DFT results

Na6SbBi in P-6m2 / r2SCAN / direction-averaged hole mass m_h (harmonic mean): 0.217 m_0 / G_H: 13.23 GPa / polycrystalline Young's modulus (Hill): 32.53 GPa / elastic stiffness coefficient c11: 43.93 GPa / elastic stiffness coefficient c12: 14.25 GPa
RbLiTa2O6 in Pmm2, +2% strain along the [100] axis, no transverse cell relaxation / PBEsol (remark: doubtful) / direction-averaged hole mass m_h (harmonic mean): 1.945 m_0 / energy difference ΔE with respect to the unstrained lattice: 5.627 meV/atom
SrBa2F6 in P-3m1 / PBEsol (remark: doubtful) / direction-averaged hole mass m_h (harmonic mean): 5.669 m_0
GaAlO3 in Cm, [001]–[010] shear strain: +1.2% / PBE / direction-averaged hole mass m_h (harmonic mean): 3.617 m_0 / energy difference ΔE with respect to the unstrained lattice: 0.227 meV/atom / τ: 0.595 GPa